First-principles data

Within HSE06+D3, C8H6O4S2W (space group P-1) (at 2 GPa) is found to have a longest center-to-vertex distance in the O coordination polyhedron of 1.148 angstrom and a ΔV/V of -13.24 %.
wolframite InTaO4 (space group P2/c) (-1% biaxial strain in the (001) plane) was studied in HSE06, where its longest center-to-vertex distance in the O coordination polyhedron equals 2.121 angstrom and its out-of-plane strain ε_⊥ for the (001) orientation equals 0.894 %.
Within r2SCAN, Zn5MgO6 (space group C222) (under biaxial strain of -0.8% in the (010) plane) is found to have a longest center-to-vertex distance in the O coordination polyhedron of 1.977 angstrom and an out-of-plane strain ε_⊥ for the (010) orientation of 1.211 %.
PdO2F (space group C2221) (under biaxial strain of -3% in the (010) plane) was studied in r2SCAN, where its longest center-to-vertex distance in the O coordination polyhedron equals 1.320 angstrom and its out-of-plane strain ε_⊥ for the (010) orientation equals 1.636 %.